Computed values

HSE predicts that a (0001) film of Mn2Ga2Si (about 10 Å thick (on the ordered crystal's own axes), with Al for the outermost Ga) has a calculated band gap of 0.00 eV.
HSE gives a (100)-oriented film of Rb$_{2}$NbO$_{3}$F (about 10 Å thick, with Na for the outermost Rb) a calculated band gap of 2.40 eV.
HSE gives a (101)-oriented film of TiAg (about 14 Å thick, with Cu for the outermost Ag) a calculated band gap of 0.00 eV.
sX-LDA predicts that the (001) surface of GeSi5 [P2/c] (12.3 Å film, hydrogen-capped) has a calculated band gap of 1.43 eV.